Computed values

Calculations on the (001) surface of zirconium platinum silicide Zr4PtSi4 (C2/m) with r2SCAN yield a work function Φ of 4.65 eV.